First-principles data

formula & space group & system & method & remark & result \\
\hline
orthorhombic Ce2 Cu1 Ge4 Rh1 & Amm2 & - & DFT (PBEsol) & - & highest spin moment of any atom 0.415 μ_B \\
rhombohedral Eu3 Sn1 Te5 Zn1 & R3m & +1.5% isotropic strain within the (0001) plane & DFT (PBEsol) & - & highest spin moment of any atom 6.856 μ_B; strain energy E$_s$ 2.276 meV per atom; average in-plane stress (tensile positive) 0.802 GPa \\
rhombohedral Mg1 O3 V1 & R$\bar{3}$ & ferromagnetic (10$\bar{1}$0) planes stacked antiferromagnetically & DFT (PBEsol) & doubtful: the cells may be in different spin or electronic states, so their differences needn't come from the stated change & highest spin moment of any atom 0.000 μ_B; energy relative to the solution obtained from ferromagnetic initial spins -29.19 meV per V atom \\
monoclinic Cl6 K1 Na1 Pu1 & Cm & - & PBEsol+SOC & - & highest spin moment of any atom 3.837 μ_B; maximum absolute local orbital moment 2.924 μ_B \\